{"formula": "Sr2In3 intermetallic", "sg": "Fdd2", "case": "neutral Sr-site vacancy, 30-atom cell", "xc": "GGA-PBEsol", "density of states within about 0.4 eV of the Fermi energy [states/eV per atom]": 0.627}
{"formula": "AsN3Zr4", "sg": "Pm-3m", "xc": "PET-OMAD-S (machine-learned potential)", "bulk modulus K [GPa]": 189}
{"formula": "chromium gallium carbide MAX phase", "xc": "DFT-LDA", "density of states within about 0.4 eV of the Fermi energy [states/eV per atom]": 0.901}
{"formula": "ordered In0.5Ga0.5P0.75As0.25 (11-20)", "sg": "P3m1", "case": "6.0 Å film", "xc": "r2SCAN+D3(BJ)", "E_vac − E_CBM [eV]": 4.35}